Computed values

orthorhombic AgInS<sub>2</sub>; an optimally tuned hybrid (PBE-based, with a spin-orbit correction); min. direct gap minus E<sub>g</sub> (optimally tuned hybrid DFT): 0.00 eV
Hf3SnO8 in P2; an optimally tuned hybrid (PBE-based, with a spin-orbit correction); min. direct gap minus E<sub>g</sub> (optimally tuned hybrid DFT): 0.12 eV
chalcopyrite GeMgP<sub>2</sub>; an optimally tuned hybrid (PBE-based, with a spin-orbit correction); min. direct gap minus E<sub>g</sub> (optimally tuned hybrid DFT): 0.00 eV
BaLa<sub>2</sub>O<sub>5</sub>Pd in P4/mbm; an optimally tuned hybrid (PBE-based, with a spin-orbit correction); min. direct gap minus E<sub>g</sub> (optimally tuned hybrid DFT): 0.02 eV
pyrochlore Lu2Ti2O7 in Fd-3m; an optimally tuned hybrid (PBE-based, with a spin-orbit correction); min. direct gap minus E<sub>g</sub> (optimally tuned hybrid DFT): 0.02 eV
As<sub>4</sub>Ga<sub>2</sub>Sr<sub>3</sub> in C2/c; an optimally tuned hybrid (PBE-based, with a spin-orbit correction); min. direct gap minus E<sub>g</sub> (optimally tuned hybrid DFT): 0.11 eV
α-AlLiO<sub>2</sub>; an optimally tuned hybrid (PBE-based); min. direct gap minus E<sub>g</sub> (optimally tuned hybrid DFT): 0.10 eV; optimally tuned short-range exact-exchange fraction: 35.5 %; second central moment of the Wannier function used in the tuning procedure: 0.85 Å²
AgFHgSe in Pmma; an optimally tuned hybrid (PBE-based, with a spin-orbit correction); min. direct gap minus E<sub>g</sub> (optimally tuned hybrid DFT): 0.00 eV
Ba<sub>2</sub>O<sub>6</sub>TeZn in Fm-3m; an optimally tuned hybrid (PBE-based, with a spin-orbit correction); min. direct gap minus E<sub>g</sub> (optimally tuned hybrid DFT): 0.00 eV
rhombohedral AlBiO<sub>3</sub> in R3c; an optimally tuned hybrid (PBE-based, with a spin-orbit correction); min. direct gap minus E<sub>g</sub> (optimally tuned hybrid DFT): 0.01 eV
Ca<sub>2</sub>O<sub>8</sub>Sn<sub>3</sub> in C2/m; an optimally tuned hybrid (PBE-based, with a spin-orbit correction); min. direct gap minus E<sub>g</sub> (optimally tuned hybrid DFT): 0.28 eV
GeO<sub>4</sub>Zr in I4<sub>1</sub>/a; an optimally tuned hybrid (PBE-based, with a spin-orbit correction); min. direct gap minus E<sub>g</sub> (optimally tuned hybrid DFT): 0.16 eV